DFT results

r²SCAN+rVV10 predicts that the (010) surface of In3AsS3 in Cm has an ionization energy of 5.88 eV.
r²SCAN gives the (01-12) surface of Mo4Ru in R-3m a γ$_{surf}$ of 2.88 J m-2.
r²SCAN predicts that Ag$_{5}$AuCd$_{4}$ in P$\bar{1}$, #2 has a r2SCAN-calculated λ × mean-squared phonon energy of 33 meV² and a logarithmic moment ω$_{log}$ of the Eliashberg spectral function at the r2SCAN level of 8.8 meV.
r²SCAN+rVV10 predicts that the (001) facet of BaCuLaTe$_{3}$ in Pnma, #62 has a γ$_{surf}$ of 0.55 J m-2.